Simulation summary

Mg₄Zn₄P₁₂ON₂₄ [P4̄3m] was studied in r2SCAN+rVV10, where its theoretical density equals 3.46 g/cc, its ΔE vs. competing phases equals 33 meV atom⁻¹ and its cohesive energy of the solid equals 4.72 eV per atom.